The (110) surface of WAs (I41md) (7.1 Å film) was studied in PBEsol, where its work function φ equals 4.55 eV.